Computed values

1. F-covered AlN(0001), θ = 0.75 per top Al atom, recoil ejection of AlF from the surface, outward kick normal to the surface on all of AlF including shared ligands, 3 Al-N and 1 F-Al bonds to the surface, Al 1.81 Å below the highest atom, A = 1.00 nm², T = 0 K: r²SCAN (remark: on a coarse k-mesh that may miss the band edges) computed band gap E_g of the slab prior to recoil 3.96 eV
2. β-Si3N4(0001) with 6.0 NH2 and 6.0 NH per nm², then modified (NH2 replaced by F: 0.7 per nm²), recoil ejection of SiF from the surface, SiF recoiling as a unit along the outward normal, bound to the surface by 3 Si–N bonds, its Si initially 2.32 Å below the uppermost atom, 1.50 nm² supercell at 0 K: r²SCAN (remark: on a coarse k-mesh that may miss the band edges) computed band gap E_g of the slab prior to recoil 4.17 eV
3. Si(100)-(2×1), with one Cl on each dimer atom, then modified (Cl replaced by F: 0.8 per nm²), recoil ejection of SiF from the surface, kick along the outward normal to the group SiF as a whole, which has 3 Si-Si bonds to the surface and whose Si lies 1.95 Å below the highest atom, 1.18 nm² cell at 0 K: r²SCAN (remark: on a coarse k-mesh that may miss the band edges) computed band gap E_g of the slab prior to recoil 1.53 eV